DFT results

compound  space group  theory  result
YSc3C2Te2  P3m1  r2SCAN  partial DOS of Y 4d states at E_F per eV and Y atom 0.27; partial DOS of Sc 3d states at E_F per eV and Sc atom 0.25; partial DOS of C 2p states at E_F per eV and C atom 0.039; partial DOS of Te 5s states at E_F per eV and Te atom 0.001; partial DOS of Te 5p states at E_F per eV and Te atom 0.15
Hf2Ru3In  P4/mmm  r2SCAN  partial DOS of Hf 5d states at E_F per eV and Hf atom 0.27; partial DOS of Ru 4d states at E_F per eV and Ru atom 0.31; partial DOS of In 5s states at E_F per eV and In atom 0.029; partial DOS of In 5p states at E_F per eV and In atom 0.23
TlNiPuS3  Cmcm  r2SCAN  partial DOS of Tl 6s states at E_F per eV and Tl atom 0.003; partial DOS of Tl 6p states at E_F per eV and Tl atom 0.024; partial DOS of Ni 3d states at E_F per eV and Ni atom 0.55; partial DOS of Pu 6d states at E_F per eV and Pu atom 0.057; partial DOS of Pu 5f states at E_F per eV and Pu atom 0.71; partial DOS of S 3p states at E_F per eV and S atom 0.081
Zr2SnSb2  P4/mbm  r2SCAN  partial DOS of Zr 4d states at E_F per eV and Zr atom 0.66; partial DOS of Sn 5s states at E_F per eV and Sn atom 0.010; partial DOS of Sn 5p states at E_F per eV and Sn atom 0.55; partial DOS of Sb 5s states at E_F per eV and Sb atom 0.047; partial DOS of Sb 5p states at E_F per eV and Sb atom 0.20
SrNi3Zn9  C2/m  r2SCAN  partial DOS of Sr 4d states at E_F per eV and Sr atom 0.79; partial DOS of Ni 3d states at E_F per eV and Ni atom 0.47; partial DOS of Zn 3d states at E_F per eV and Zn atom 0.008
NdCu4Ag  F-43m  r2SCAN  partial DOS of Nd 5d states at E_F per eV and Nd atom 0.82; partial DOS of Cu 3d states at E_F per eV and Cu atom 0.14; partial DOS of Ag 4d states at E_F per eV and Ag atom 0.024
Sc4Pd15In  P4/mmm  r2SCAN  partial DOS of Sc 3d states at E_F per eV and Sc atom 0.39; partial DOS of Pd 4d states at E_F per eV and Pd atom 0.54; partial DOS of In 5s states at E_F per eV and In atom 0.16; partial DOS of In 5p states at E_F per eV and In atom 0.18
Nb4InB2P  P-6m2  r2SCAN  partial DOS of Nb 4d states at E_F per eV and Nb atom 0.43; partial DOS of In 5s states at E_F per eV and In atom 0.003; partial DOS of In 5p states at E_F per eV and In atom 0.033; partial DOS of B 2p states at E_F per eV and B atom 0.016; partial DOS of P 3p states at E_F per eV and P atom 0.050
LaY2Pd2  P4/mbm  r2SCAN  partial DOS of La 5d states at E_F per eV and La atom 1.79; partial DOS of La 4f states at E_F per eV and La atom 0.17; partial DOS of Y 4d states at E_F per eV and Y atom 1.19; partial DOS of Pd 4d states at E_F per eV and Pd atom 0.16
YV6Sn4Ge2  P6/mmm  r2SCAN  partial DOS of Y 4d states at E_F per eV and Y atom 0.36; partial DOS of V 3d states at E_F per eV and V atom 0.77; partial DOS of Sn 5s states at E_F per eV and Sn atom 0.009; partial DOS of Sn 5p states at E_F per eV and Sn atom 0.13; partial DOS of Ge 4s states at E_F per eV and Ge atom 0.004; partial DOS of Ge 4p states at E_F per eV and Ge atom 0.086
In9Sn2Bi  P4/mmm  r2SCAN  partial DOS of In 5s states at E_F per eV and In atom 0.13; partial DOS of In 5p states at E_F per eV and In atom 0.25; partial DOS of Sn 5s states at E_F per eV and Sn atom 0.067; partial DOS of Sn 5p states at E_F per eV and Sn atom 0.49; partial DOS of Bi 6s states at E_F per eV and Bi atom 0.037; partial DOS of Bi 6p states at E_F per eV and Bi atom 0.57
SrScSn  P4/nmm  r2SCAN  partial DOS of Sr 4d states at E_F per eV and Sr atom 0.098; partial DOS of Sc 3d states at E_F per eV and Sc atom 0.27; partial DOS of Sn 5s states at E_F per eV and Sn atom 0.001; partial DOS of Sn 5p states at E_F per eV and Sn atom 0.037
ordered TiPdIn0.5Ga0.5  P-6m2  r2SCAN  partial DOS of Ti 3d states at E_F per eV and Ti atom 1.09; partial DOS of Pd 4d states at E_F per eV and Pd atom 0.21; partial DOS of In 5s states at E_F per eV and In atom 0.020; partial DOS of In 5p states at E_F per eV and In atom 0.30; partial DOS of Ga 4s states at E_F per eV and Ga atom 0.031; partial DOS of Ga 4p states at E_F per eV and Ga atom 0.25
ScHfZnAl  P4mm  r2SCAN  partial DOS of Sc 3d states at E_F per eV and Sc atom 0.68; partial DOS of Hf 5d states at E_F per eV and Hf atom 0.46; partial DOS of Zn 3d states at E_F per eV and Zn atom 0.008; partial DOS of Al 3p states at E_F per eV and Al atom 0.072
Ba2Ag3InGa4  P-4m2  r2SCAN  partial DOS of Ba 5d states at E_F per eV and Ba atom 0.62; partial DOS of Ag 4d states at E_F per eV and Ag atom 0.074; partial DOS of In 5s states at E_F per eV and In atom 0.018; partial DOS of In 5p states at E_F per eV and In atom 0.26; partial DOS of Ga 4s states at E_F per eV and Ga atom 0.047; partial DOS of Ga 4p states at E_F per eV and Ga atom 0.67
Sr2CuS3  Immm  r2SCAN  partial DOS of Sr 4d states at E_F per eV and Sr atom 0.016; partial DOS of Cu 3d states at E_F per eV and Cu atom 0.20; partial DOS of S 3p states at E_F per eV and S atom 0.13
CaLaPd5Sn2  P4/mmm  r2SCAN  partial DOS of Ca 3d states at E_F per eV and Ca atom 0.39; partial DOS of La 5d states at E_F per eV and La atom 0.31; partial DOS of La 4f states at E_F per eV and La atom 0.044; partial DOS of Pd 4d states at E_F per eV and Pd atom 0.16; partial DOS of Sn 5s states at E_F per eV and Sn atom 0.037; partial DOS of Sn 5p states at E_F per eV and Sn atom 0.57
Sr2Pd2Al  C2/c  r2SCAN  partial DOS of Sr 4d states at E_F per eV and Sr atom 0.19; partial DOS of Pd 4d states at E_F per eV and Pd atom 0.077; partial DOS of Al 3p states at E_F per eV and Al atom 0.39
ScTi3Sn2N2  P3m1  r2SCAN  partial DOS of Sc 3d states at E_F per eV and Sc atom 0.54; partial DOS of Ti 3d states at E_F per eV and Ti atom 1.06; partial DOS of Sn 5s states at E_F per eV and Sn atom 0.042; partial DOS of Sn 5p states at E_F per eV and Sn atom 0.26; partial DOS of N 2p states at E_F per eV and N atom 0.065
Mo13Mn3  Amm2  r2SCAN  partial DOS of Mo 4d states at E_F per eV and Mo atom 0.55; partial DOS of Mn 3d states at E_F per eV and Mn atom 0.69
ordered Ag2Te0.5Se0.5  Amm2  r2SCAN  partial DOS of Ag 4d states at E_F per eV and Ag atom 0.004; partial DOS of Te 5s states at E_F per eV and Te atom 0.00; partial DOS of Te 5p states at E_F per eV and Te atom 0.025; partial DOS of Se 4p states at E_F per eV and Se atom 0.026
LaPd4As2  P42/mnm  r2SCAN  partial DOS of La 5d states at E_F per eV and La atom 0.53; partial DOS of La 4f states at E_F per eV and La atom 0.11; partial DOS of Pd 4d states at E_F per eV and Pd atom 0.49; partial DOS of As 4s states at E_F per eV and As atom 0.040; partial DOS of As 4p states at E_F per eV and As atom 0.64
Ti4PdCu  Cmmm  r2SCAN  partial DOS of Ti 3d states at E_F per eV and Ti atom 0.61; partial DOS of Pd 4d states at E_F per eV and Pd atom 0.34; partial DOS of Cu 3d states at E_F per eV and Cu atom 0.069
LaPd5P2  Immm  r2SCAN  partial DOS of La 5d states at E_F per eV and La atom 0.43; partial DOS of La 4f states at E_F per eV and La atom 0.083; partial DOS of Pd 4d states at E_F per eV and Pd atom 0.35; partial DOS of P 3p states at E_F per eV and P atom 0.48